Computed values

compound; case; theory; remark; core-level Si 2p3/2 binding-energy shift (relative to Si bonded to N and 3 C in gaseous SiMe3(NHSiMe3)) [eV]
clean amorphous InGaZnO₄ surface; "Si atom (bonded to N and 3 C; one of 2 alike) of intact adsorbed SiMe3(NHSiMe3), coverage 0.86 per nm²"; PBEsol ΔSCF on r2SCAN+rVV10 geometries; "not checked against measurements; one small patch, and a learned potential made the glass; a bond of the surface opens"; 0.69